| compound | space group | system | method | surface formation energy [J/m2] |
|---|---|---|---|---|
| Y12MnCo4Pb | Immm | (011) surface | r²SCAN | 1.12 |